At the DFT (PBEsol) level, an ordered alloy with Au substituting for 1 of 16 Cu atoms in Cu [Fm-3m] (neutral Cu₁₅Au cell of space group Im-3m, uniaxial tension along [110], other stress components relaxed) shows a true tensile stress (at 10% tensile strain) of 4.41 GPa.
At the r2SCAN+rVV10 level, BN [P6₃/mmc] (layered hexagonal form, [2-1-10] tension, lateral stresses zero) (remark: past the first instability in r2SCAN+rVV10) shows a true tensile stress (at 40% tensile strain) of 116.0 GPa.